Calculated properties

gaseous AsMe2(NH2) by PBE0-D3(BJ) => dipole moment 1.44 D, E(HOMO) -6.79 eV, calculated HOMO-LUMO energy gap 6.55 eV, zero-point energy (ZPE) 262.0 kJ/mol, S⦵(298 K) 346 J/(mol K), harmonic wavenumber of the most intense infrared absorption 582 cm-1
vanadium on W's site in free-standing monolayer WSSe (Janus 2H) by rev-vdW-DF2 (remark: not checked against measurements) => E_form (neutral) relative to body-centered cubic V and W -0.06 eV
Al adatom on Al-terminated D023 Al3Zr(101), unreconstructed, termination with the lowest surface energy by RPBE (remark: the same calculation in r2SCAN missed its lab check on pure metals' adatoms) => barrier height for migration along the [010] direction 0.19 eV, ΔEf + ΔEm for diffusive transport along [010], stoichiometric crystal at 300 °C 0.80 eV, migration energy perpendicular to [010] 0.54 eV, Q⊥ (E_f + Em) for diffusion perpendicular to [010], stoichiometric crystal at 300 °C 1.15 eV
epitaxial Ru strained to the in-plane lattice of Ti(0001) by rev-vdW-DF2 (remark: the same calculation in r2SCAN+rVV10 missed its lab check on wetting; the slab's magnetism may be an artefact; includes a change of the substrate itself) => layer 1 addition energy per atom, relative to the equilibrium bulk metal (negative: wets) -0.37 eV, layer-resolved formation energy per atom, ML 2, relative to unstrained bulk metal 0.91 eV, γ(1 ML/substrate) − γ(bare substrate), with μ_metal = E_bulk -0.81 J/m², adsorption energy per atom of the first monolayer, free-atom reference (positive = exothermic) 7.53 eV, E_buried − E_overlayer per film atom, for the first monolayer under the top substrate layer -0.20 eV
a-Al2O3 with an OH site density of 7.2 sites/nm², reaction Mo(CO)6 → Mo(CO)5* + CO at a full inhibitor layer of trichloro(propyl)silane (bound by Si(nPr)Cl3 + H* → SiC3H7Cl2* + HCl; 2.7 per nm²), less one molecule per cell,, A = 1.11 nm², P = 10 Pa by transition-state theory on rev-vdW-DF2//r2SCAN+rVV10 (remark: not checked against measurements; an unconfirmed saddle; one patch of a glass that a learned potential made; the slab has a lower form; with estimated vibrations) => activation energy for reaction out of the adsorbed state from the Arrhenius equation at 250 °C 1.51 eV, log10 of the forward rate constant from the adsorbed state (s⁻¹) at 250 °C -2.8, common logarithm of the rate coefficient for the reverse process (per second) at 250 °C 7.4, lg of the reactive collision probability at the surface at 250 °C -13.8
MeOH adsorbed on fluorinated anatase TiO2(101), with 5.2 terminal F and 5.2 bridging F per nm², non-dissociative adsorption, θ = 0.86 nm⁻² by r2SCAN+rVV10 => distortion energy of the surface on adsorption 0.92 eV, adsorbate deformation energy 0.04 eV, adsorbate-surface interaction energy relative to the deformed fragments -1.57 eV, E_ads,nl (nonlocal dispersion part of the adsorption energy) -0.21 eV, zero-point energy change upon adsorption (ΔZPE) 0.09 eV, highest harmonic ν̃ of the adsorbate 3537 cm-1
glassy In2O3, In atom (bonded to 6 O; 3.85 Å from the defect) at an O vacancy holding two H (charge 0; as two H on metals; the missing O was bonded to 4 In; nearest metals In at 2.0 Å, In at 2.1 Å, In at 2.9 Å, In at 3.2 Å and In at 3.6 Å) by LAK on r2SCAN geometries (remark: such values missed their lab check, which had only other elements; a learned potential made the glass; the structure isn't a minimum in HSE06; the sign means little, as η is near 1) => C_Q (e²qQ/h) of ¹¹⁵In -142 MHz
HfF4 on clean RuO2(110), non-dissociative adsorption, θ = 0.85 nm⁻² by vdW-DF2 (remark: the same calculation in r2SCAN+rVV10 missed its lab check) => Ead (negative values indicate attraction to the surface) -1.87 eV
single gas-phase pair of neutral Ar and Ni atoms, lowest state identified, atoms colliding head-on, vs. initial relative kinetic energy by scalar-relativistic ωB97M-V (remark: not checked against measurements) => classical turning point at 1 eV 1.979 Å, classical turning point at 3 eV 1.676 Å, classical turning point at 10 eV 1.411 Å, classical turning point at 30 eV 1.171 Å, classical turning point at 100 eV 0.902 Å, classical turning point at 300 eV 0.693 Å
amorphous oxide with a metal composition of In:Ga:Zn = 1:2:1, O vacancy (charge +1; the missing O was bonded to 2 Ga and 1 Zn; nearest metals Zn at 1.8 Å, Ga at 1.8 Å, Ga at 2.9 Å, Ga at 3.2 Å and Ga at 3.2 Å) by LAK on r2SCAN geometries (remark: not checked against measurements; a learned potential made the glass; this form is never the stable one in HSE06) => standard deviation of the complete electron paramagnetic resonance line shape from hyperfine coupling to indium, gallium and hydrogen nuclei 90.4 mT, rms width of the whole ESR spectrum from In, Ga and H hyperfine coupling with the dominant nucleus omitted 6.7 mT, participation ratio (PR) of the spin density as a fraction of a roughly 170-atom cell 0.034
the bcc W(110) / 4 atomic planes of bcc Ta(110) / hcp Ru(0001) junction, listed from the bottom up, matched at 5:5:6 surface cells, strained by up to 2.7%, each crystal's close-packed rows turned from the last one's by 0° then 19° by PBEsol + Landauer transport (remark: the same calculation in r2SCAN missed its lab check on sharp joins of pure metals; an idealized interface) => specific resistance 2.02 fΩ m², mean electron reflectivity seen from the lower W 60.1 %, 1 − T̄ for electrons incident from the upper Ru (T̄ = mean transmission probability) 79.7 %, area-normalized Landauer conductance 0.3454 ×10¹⁵ S/m²
H-terminated Si(001)-(2×1), band of the Si-H stretch of SiH bonded to B and two Si (one mode per cell) at the reacting site after the step BH3(g) + H* → BH2* + H2(g) (at a surface Si atom), slab model with a cell area of 2.4 nm² by GGA-PBEsol (remark: not checked against measurements; the product may have lower forms) => infrared intensity per cell for polarization perpendicular to the surface 7.3 km/mol